Simulation summary

We ran HSE on the complex formed by a Si atom occupying a Hf lattice site and a Mg atom occupying a Hf lattice site in ferroelectric orthorhombic hafnia (charge -3, spin 1/2, about C1 symmetry, nucleus: Mg with 6 O at 2.11 to 2.27 Å, part of the defect, 3.19 Å from the atom with the most spin) (remark: the electron may be partly the host's own; the isotropic part lacks core polarization) and found that its ²⁵Mg Fermi contact term a_iso is -1.47 MHz and its ²⁵Mg axial hyperfine parameter b (A∥ = a + 2b) is -0.16 MHz.